| crystal | system | method | density of electronic states g(E) within roughly 0.4 eV on either side of the Fermi level [states/eV per atom] | degree of spin polarisation around E_F [%] | total spin magnetic moment of the cell [μ_B] | max. atomic spin moment m_s [μ_B] |
|---|---|---|---|---|---|---|
| eta-Ti₄Cu₂O | substitutional Hf impurity at the Ti site (Hf_Ti) (6-fold site), 1 out of 16 | hybrid DFT (HSE06) | 0.331 | -10.10 | 10.35 | 0.516 |